DFT results

Crystal; System; Functional; Remark; Result
the reaction Rh(MeCp)(chd)* → Rh(chd)* + (MeCp)* on Rh(111) precovered with 1.3 (MeCp) per nm²; 1.57 nm² cell, chd: 1,3-cyclohexadiene; r²SCAN+rVV10//rev-vdW-DF2; "the same calculation in rev-vdW-DF2 missed its lab check on clean surfaces' barriers; the saddle is mainly another motion than the bond's breaking; the slab's lower magnetic state isn't used"; activation barrier from the adsorbed reactant 0.56 eV
Co(CO)3(NO)* → Co(CO)2(NO)* + CO* on CH3-precovered (4.4 nm⁻²) Al/Co-terminated CoAl(110); lateral cell area: 0.91 nm²; optB88-vdW//rev-vdW-DF2; "the same calculation in rev-vdW-DF2 missed its lab check on clean surfaces' barriers; the layer rearranges into a higher form than its reference, and a lower one may exist; the saddle has no imaginary mode on a rigid slab; further bonds break past the saddle"; activation barrier from the adsorbed reactant 0.00 eV
dissociation of Al(Me-amd)(CH3)* into Al(Me-amd)* and CH3* on Al/Ru-terminated RuAl(110); Me-amd: N,N'-dimethylacetamidinate; RPBE//rev-vdW-DF2; the top lies below the separated reactants or products; activation barrier from the adsorbed reactant -0.21 eV
CoH(PF3)4* dissociation to Co(PF3)4* and H* on the Co/Si-terminated CoSi(100) surface at a preadsorbed CH3 coverage of 5.1 nm⁻²; lateral cell area: 1.56 nm²; rev-vdW-DF2; "this method missed its lab check on clean surfaces' barriers; it may split as it lands; the barrier may be too high, as the path starts above the reactants' lowest state"; activation barrier from the adsorbed reactant 0.65 eV
dissociation of adsorbed SiHCl3 into adsorbed SiCl3 and H on Mo-covered, Si-terminated tetragonal MoSi2(112) (19.4 Mo nm⁻²); lateral cell area: 1.24 nm²; optB88-vdW//rev-vdW-DF2; "the same calculation in rev-vdW-DF2 missed its lab check on clean surfaces' barriers; an adsorbed state may be short-lived; it may split as it lands; the path may rise further; only an estimate, as no saddle converged; further bonds break past the saddle"; activation barrier from the adsorbed reactant 0.30 eV
the reaction MoH2Cp2* → MoHCp2* + H* on Mo(321) precovered with 1.8 (Cp) per nm²; 1.67 nm² cell; rev-vdW-DF2; "this method missed its lab check on clean surfaces' barriers; an adsorbate's ring lies on the surface, and has nearly left its metal; an adsorbed state may be short-lived; it may split as it lands"; activation barrier from the adsorbed reactant 0.01 eV
reaction Zr(CH3CH(CH2)CH3)Br3* → Zr(CH3C(CH2)CH3)Br3* + H* on Al-terminated D023-ZrAl3(110); -; RPBE//rev-vdW-DF2; the barrier may be too low, as DFT didn't follow the whole path; activation barrier from the adsorbed reactant 0.53 eV
CH3OH* → CH3* + OH* on the Ru(10-15) surface with 1.8 (EtCp) nm⁻² preadsorbed; lateral cell area: 1.69 nm²; rev-vdW-DF2; "this method missed its lab check on clean surfaces' barriers; only an estimate, as no saddle converged"; "activation barrier from the adsorbed reactant 0.52 eV; reverse activation barrier from the separately adsorbed products 1.86 eV"
reaction Al(C2H5)* → Al* + C2H5* on Al-terminated Ni2Al3(10-11); -; rev-vdW-DF2; "this method missed its lab check; the barrier may be too low, as DFT didn't follow the whole path"; activation barrier from the adsorbed reactant 0.70 eV
elementary step CH2CHCC* → CHCHCC* + H* at the Si/Ti-terminated (0001) surface of Ti5Si3; -; r²SCAN+rVV10//rev-vdW-DF2; "the same calculation in rev-vdW-DF2 missed its lab check; run without spin, with rev-vdW-DF2's change with spin added; the program warned about an electronic state"; activation barrier from the adsorbed reactant 1.11 eV
reaction Al(C2H5)(dmap)* → Al(C2H5)* + dmap* on Al/Cu-terminated θ-CuAl2(101); dmap: 1-dimethylamino-2-propoxide; RPBE//rev-vdW-DF2; -; activation barrier from the adsorbed reactant 1.23 eV
the reaction Hf(NH3)Cl3* → HfCl3* + NH3* on Hf/N-terminated HfN(100); -; optB88-vdW//rev-vdW-DF2; the same calculation in rev-vdW-DF2 missed its lab check; activation barrier from the adsorbed reactant 0.54 eV
reaction IrCp(CO)2* → Ir(cyclo[CCHCHCHCH])(CO)2* + H* on Ir(211) precovered with 7.7 CO per nm²; lateral cell area: 1.82 nm²; r²SCAN+rVV10//rev-vdW-DF2; "the same calculation in rev-vdW-DF2 missed its lab check on clean surfaces' barriers; an adsorbate's ring lies on the surface, and has nearly left its metal; an adsorbed state may be short-lived"; activation barrier from the adsorbed reactant 0.92 eV
reaction AlH3(N(CH3)3)* → AlH2(N(CH3)3)* + H* on Al/Cu-terminated η2-CuAl(001) (axes b < c < a); -; r²SCAN+rVV10//rev-vdW-DF2; the same calculation in rev-vdW-DF2 missed its lab check; "activation barrier from the adsorbed reactant 0.73 eV; energy of the transition state relative to the gas-phase reactant -1.75 eV"
hydrogen loss from adsorbed SiH3N(CH3)2 (SiH3N(CH3)2* → SiH2N(CH3)2* + H*) on the Si-terminated C54-TiSi2(111) slab carrying 8.8 preadsorbed CH3/nm²; lateral cell area: 1.36 nm²; optB88-vdW//rev-vdW-DF2; "the same calculation in rev-vdW-DF2 missed its lab check on clean surfaces' barriers; the surface itself rearranges; an adsorbed state may be short-lived; it may split as it lands; the barrier may be far too high, as the path may not begin at the reactant's lowest pose; the layer rearranges into a higher form than its reference, and a lower one may exist; may include a further rebuilding of the surface"; activation barrier from the adsorbed reactant 1.30 eV
dissociation of adsorbed WO2Cl2 into adsorbed WO2Cl and Cl on O-covered, Si-terminated tetragonal WSi2(112) (12.1 O nm⁻²); lateral cell area: 1.24 nm²; r²SCAN+rVV10//rev-vdW-DF2; "the same calculation in rev-vdW-DF2 missed its lab check on clean surfaces' barriers; the surface itself rearranges; the layer rearranges into a higher form than its reference, and a lower one may exist; an adsorbed state may be short-lived; it may split as it lands; the saddle has no imaginary mode on a rigid slab; may include a further rebuilding of the surface"; activation barrier from the adsorbed reactant 1.27 eV